Compound	Space group	Case	Functional	Result
Ti-Ta-Ir compound Ti<sub>5</sub>TaIr<sub>2</sub>	P-4m2, No. 115	neutral titanium monovacancy (site 2 of 2), 32-atom supercell	optB86b-vdW	electronic density of states near the Fermi level (within about 0.4 eV) 1.173 states/eV per atom
Au4AgCu2	Pbam	neutral Ag-on-Cu antisite, 28-atom cell	HSE03	electronic density of states near the Fermi level (within about 0.4 eV) 0.261 states/eV per atom
Ta-Ti-Mo-Al compound TaTiMo<sub>2</sub>Al<sub>12</sub>	Fmmm, No. 69	gallium dopant on an aluminum site (next to 8 Al and 4 Mo), 1 of 24 replaced	DFT-r2SCAN	electronic density of states near the Fermi level (within about 0.4 eV) 0.336 states/eV per atom
Ti-V-Fe compound Ti<sub>2</sub>V<sub>3</sub>Fe	R-3m, No. 166	neutral titanium monovacancy, 24-atom supercell	SG4	electronic density of states near the Fermi level (within about 0.4 eV) 1.217 states/eV per atom
Ru-Sn compound RuSn<sub>2</sub>	I4/mcm, No. 140	tungsten dopant on a tin site, 6.25% W doping	DFT-r2SCAN	electronic density of states near the Fermi level (within about 0.4 eV) 0.548 states/eV per atom
VMnCoSi (vanadium manganese cobalt silicide)	F-43m, No. 216	-	DFT-PBEsol	electronic density of states near the Fermi level (within about 0.4 eV) 0.856 states/eV per atom; spin polarisation of the electronic states near the Fermi level 45.89 %; largest on-site spin moment 0.635 μB
cubic BaNbO<sub>3</sub>	-	titanium dopant on a niobium site, 25% Ti doping	DFT-HSE06	electronic density of states near the Fermi level (within about 0.4 eV) 0.227 states/eV per atom
Ca<sub>4</sub>Al<sub>3</sub>Si (calcium aluminum silicide)	Pmm2, No. 25	-	BEEF-vdW	electronic density of states near the Fermi level (within about 0.4 eV) 0.578 states/eV per atom